DFT results

Crystal  Space group  Method  PDOS(E_F) of cobalt 3d orbitals per eV per atom of Co  PDOS(E_F) of nickel 3d orbitals per eV per atom of Ni  PDOS(E_F) of rhodium 4d orbitals per eV per atom of Rh  PDOS(E_F) of gallium 4s orbitals per eV per atom of Ga  PDOS(E_F) of gallium 4p orbitals per eV per atom of Ga
CoNiRh4Ga2  P4/mmm  DFT-r2SCAN  1.13  0.55  0.25  0.022  0.094